{"compound": "non-crystalline InGaZnO4", "system": "O atom (bonded to 2 In and 1 Ga; 3.84 Å from the defect) at an O vacancy (charge +2; the missing O was bonded to 3 In and 1 Zn; nearest metals Zn at 1.7 Å, In at 2.2 Å, In at 2.3 Å, Ga at 3.1 Å and Ga at 3.3 Å)", "method": "DFT-r2SCAN", "remark": "not checked against measurements; a learned potential made the glass; includes a lasting rearrangement of the glass; without the cell's charged background, about 0.2 eV higher per unit of positive charge; with the core hole its sign may differ", "initial-state O 1s binding-energy shift (relative to its element's mean in the defect-free film) [eV]": -0.54, "initial-state O 1s binding-energy shift (relative to the same atom without the defect) [eV]": -0.15}